Calculated properties

ScZn₂Sn [P4/mmm] by DFT (r2SCAN) => first-neighbor distance r(Sc–Sn) 2.94 Å, NN Zn–Zn separation 2.94 Å